Calculated properties

We ran r2SCAN+rVV10 on a BiCuS₂(001)/Nd₂O₂Te(103) stack and found that its ideal work of separation is 0.62 J/m^2, its d_min (film–substrate) is 2.06 Å and its interfacial dipole shift is 0.68 eV. We ran HSE06 + SOC on an InₓAl₁₋ₓSb (x = 0.625)/Hg₀.₁₂₅Zn₀.₁₂₅Mg₀.₇₅Te heterostructure, strained to InSb (110) and found that its valence band offset E_v(In₀.₆₂₅Al₀.₃₇₅Sb) − E_v(Hg₀.₁₂₅Zn₀.₁₂₅Mg₀.₇₅Te) is 1.031 eV, its computed band gap E_g of In₀.₆₂₅Al₀.₃₇₅Sb is 0.428 eV and its computed band gap E_g of Hg₀.₁₂₅Zn₀.₁₂₅Mg₀.₇₅Te is 2.079 eV. When In0.0625Ga0.9375As0.8125Sb0.1875/In0.75Ga0.25As on InP(001) is calculated with HSE06 + SOC, the conduction band offset E_c(In₀.₇₅Ga₀.₂₅As) − E_c(In₀.₀₆₂₅Ga₀.₉₃₇₅As₀.₈₁₂₅Sb₀.₁₈₇₅) is -0.302 eV, the valence band offset E_v(In₀.₀₆₂₅Ga₀.₉₃₇₅As₀.₈₁₂₅Sb₀.₁₈₇₅) − E_v(In₀.₇₅Ga₀.₂₅As) is 0.185 eV, the computed band gap E_g of In₀.₀₆₂₅Ga₀.₉₃₇₅As₀.₈₁₂₅Sb₀.₁₈₇₅ is 0.565 eV and the computed band gap E_g of In₀.₇₅Ga₀.₂₅As is 0.448 eV. When a NiGe/GaAs(001) Schottky junction is calculated with r2SCAN with HSE06 band edges (remark: this method failed a lab check: a barrier's change between two contacts on one III–V crystal; this method failed a lab check: a barrier's change between two nitrides or other such compounds on Si or Ge), the n-type barrier height is 0.67 eV and the p-type barrier height is 0.56 eV.